Calculations on Ge5Si6C5 in No. 8 with r²SCAN yield a mean density of states in a window of roughly ±0.4 eV centred on E_F of 0.101 states/eV per atom.